Computed values

the reaction Al(CH3)3* → Al(CH3)2* + CH3* on Al/Sc-terminated Al3Sc(111) precovered with 8.6 Cl per nm², 1.16 nm² cell / harmonic transition-state theory on rev-vdW-DF2 (remark: this method missed its lab check on clean surfaces' barriers; the layer rearranges into a higher form than its reference, and a lower one may exist) / log10 of the backward rate constant in site⁻¹ s⁻¹ at 300 °C and unit coverages -1.6
reaction Rh(hfac)(a) + O(a) → Rh(a) + CF3C(O)2CHC(CF3)O(a) on Rh(100), hfac: hexafluoroacetylacetonate / harmonic transition-state theory on r²SCAN+rVV10//rev-vdW-DF2 (remark: the same calculation in rev-vdW-DF2 missed its lab check on barriers; the saddle is only one stage's, and another may be higher; the barrier may be too low, as DFT didn't follow the whole path; the barrier may be far too high, as the path may not begin at the reactant's lowest pose; DFT didn't follow the whole path) / log10 of the backward rate constant in site⁻¹ s⁻¹ at 300 °C and unit coverages 5.2
reaction RuCp2* → Ru(Cp)* + (Cp)* on Ru(10-15) / harmonic transition-state theory on RPBE//rev-vdW-DF2 (remark: an adsorbate's ring lies on the surface, and has nearly left its metal; DFT didn't follow the whole path) / log10 of the backward rate constant in site⁻¹ s⁻¹ at 300 °C and unit coverages -6.2
reaction [CH3][N]1[SiH]2[N]([CH3])[C]12[CH3]* → cyclo[C(CH3)N(CH3)SiHN(CH3)]* on Ni/Si-terminated NiSi(010) (axes b < a < c) / harmonic transition-state theory on rev-vdW-DF2 (remark: this method missed its lab check on barriers; it probably has a faster way to split; an earlier saddle may be higher; further bonds break past the saddle) / log₁₀ of the backward rate constant kb (s⁻¹) at 300 °C 12.3 / log10 of the probability of reaction per surface impingement from the gas at 300 °C 0.0
decomposition of adsorbed COH into adsorbed OH and adsorbed C on Al/Cu-terminated θ-CuAl2(101) / harmonic transition-state theory on rev-vdW-DF2 (remark: this method missed its lab check on barriers; the surface itself rearranges; a lower minimum than the products' lies just after the saddle) / log10 of the backward rate constant in site⁻¹ s⁻¹ at 300 °C and unit coverages -2.0
reaction SiHCl3* → SiHCl2* + Cl* on Si-terminated tetragonal MoSi2(112) precovered with 2.4 (CH3)3CN per nm², slab area 1.65 × 10⁻¹⁴ cm² per cell / harmonic transition-state theory on rev-vdW-DF2 (remark: this method missed its lab check on clean surfaces' barriers; the layer rearranges into a higher form than its reference, and a lower one may exist; the barrier may be too low, as DFT didn't follow the whole path) / log10 of the backward rate constant in site⁻¹ s⁻¹ at 300 °C and unit coverages -7.9
reaction Al(iPr-amd)(C2H5)2* → Al(iPr-amd)(C2H5)* + C2H5* on Al-terminated NiAl(100), iPr-amd: N,N'-diisopropylacetamidinate / harmonic transition-state theory on RPBE//rev-vdW-DF2 / log10 of the backward rate constant in site⁻¹ s⁻¹ at 300 °C and unit coverages -1.9 / log10 of the probability of reaction per surface impingement from the gas at 300 °C -16.9
the reaction RuF5* + AlH3* → AlH3F* + RuF4* on Al/Ru-terminated RuAl(110) / harmonic transition-state theory on r²SCAN+rVV10//rev-vdW-DF2 (remark: the same calculation in rev-vdW-DF2 missed its lab check on barriers; the energy of spin polarization is rev-vdW-DF2's; the slab's lower magnetic state isn't used) / log10 of the backward rate constant in site⁻¹ s⁻¹ at 300 °C and unit coverages 0.9
SiH3Cl(a) → SiH3(a) + Cl(a) on Si-terminated Mo3Si(110) predosed to a coverage of 5.9 I atoms/nm², slab area 1.35 × 10⁻¹⁴ cm² per cell / harmonic transition-state theory on RPBE//rev-vdW-DF2 (remark: an adsorbed state may be short-lived) / log10 of the backward rate constant in site⁻¹ s⁻¹ at 300 °C and unit coverages 9.8
H2* → 2 H* on Si-terminated WSi2(112) (tetragonal phase) at 9.6 N nm⁻² precoverage, slab area 1.24 × 10⁻¹⁴ cm² per cell / harmonic transition-state theory on optB88-vdW//rev-vdW-DF2 (remark: the same calculation in rev-vdW-DF2 missed its lab check on clean surfaces' barriers; the surface itself rearranges; the layer has a lower arrangement that the search missed; counts from the reactant's rearranged layer; the top may be too high, as its layer is in a higher form than the reactant's; may include a further rebuilding of the surface) / log10 of the backward rate constant in site⁻¹ s⁻¹ at 300 °C and unit coverages -24.5
bond-breaking step MoOCl4* → MoCl4* + O* on chlorine-precovered molybdenum (321), 7.2 Cl nm⁻², slab area 1.11 × 10⁻¹⁴ cm² per cell / harmonic transition-state theory on RPBE//rev-vdW-DF2 (remark: the layer rearranges into a higher form than its reference, and a lower one may exist; an adsorbed state may be short-lived; it may split as it lands; further bonds break past the saddle) / log10 of the backward rate constant in site⁻¹ s⁻¹ at 300 °C and unit coverages -0.7
CH2CHCH2* → CH2CCH2* + H* on the Ni-terminated δ-Ni2Si(100) surface (b < a < c setting) with 1.9 Cl/nm² preadsorbed, slab area 1.05 × 10⁻¹⁴ cm² per cell / harmonic transition-state theory on RPBE//rev-vdW-DF2 (remark: the layer rearranges into a higher form than its reference, and a lower one may exist) / log10 of the backward rate constant in site⁻¹ s⁻¹ at 300 °C and unit coverages 11.0
the reaction Al(CH3)3* → Al(CH3)2* + CH3* on Al/Co-terminated CoAl(110) precovered with 14.3 Al per nm², 0.91 nm² cell / harmonic transition-state theory on optB88-vdW//rev-vdW-DF2 (remark: the same calculation in rev-vdW-DF2 missed its lab check on clean surfaces' barriers; an adsorbed state may be short-lived; no saddle, as the path falls straight to the products; DFT didn't follow the whole path) / log10 of the backward rate constant in site⁻¹ s⁻¹ at 300 °C and unit coverages 8.7
the reaction TaCp(CO)4* → Ta(cyclo[CCHCHCHCH])(CO)4* + H* on N-terminated ε-TaN(10-11) / harmonic transition-state theory on rev-vdW-DF2 (remark: this method missed its lab check on barriers; an adsorbate's ring lies on the surface, and has nearly left its metal; a lower path, on which other bonds change too, may exist) / log10 of the backward rate constant in site⁻¹ s⁻¹ at 300 °C and unit coverages -4.7
the reaction SiI* + H* → HI* + Si* on Si-terminated NiSi2(111) precovered with 15.6 Si per nm², 1.15 nm² cell / harmonic transition-state theory on optB88-vdW//rev-vdW-DF2 (remark: the same calculation in rev-vdW-DF2 missed its lab check on clean surfaces' barriers; an adsorbed state may be short-lived; the surface itself rearranges; no saddle, and the path may rise further) / log10 of the backward rate constant in site⁻¹ s⁻¹ at 300 °C and unit coverages 6.6
reaction Si2H6* → SiH3SiH2* + H* on Co/Si-terminated CoSi(100) precovered with 1.9 (Cp) per nm², slab area 1.56 × 10⁻¹⁴ cm² per cell / harmonic transition-state theory on rev-vdW-DF2 (remark: this method missed its lab check on clean surfaces' barriers) / log10 of the backward rate constant in site⁻¹ s⁻¹ at 300 °C and unit coverages 7.4 / log10 of the reactive sticking coefficient at 300 °C, neglecting site blocking by the layer 0.0